Calculated properties

| Formula | Symmetry | Case | Method | ΔE vs. the undeformed cell [meV atom⁻¹] | Average in-plane normal stress (+ tensile, − compressive) [GPa] |
|---|---|---|---|---|---|
| rock-salt InN | Fm-3m | +1.5% biaxial strain in the (001) plane | SevenNet-0 (machine-learned potential) | 3.779 | 3.008 |